We ran MACE-MPA-0 (machine-learned potential) on ordered Ba2GeN2BrI0.5Cl0.5 (P1) (remark: without LO-TO splitting) and found that its highest zone-center phonon frequency is 869 cm⁻¹.

We ran DFT (LDA) on Br4GeRb2 (I4/mmm) and found that its hole mass (harmonic mean over directions) is 0.147 m_e.

When TaW2S6 (Cm) (-0.8% uniaxial strain along [010]) is calculated with r2SCAN+D3(BJ), the volume is 18 Å³ per atom.

When MgCdSe2 (Amm2) (on the lattice of MgCdTe2) is calculated with DFT (r2SCAN), the bulk modulus is 12 GPa.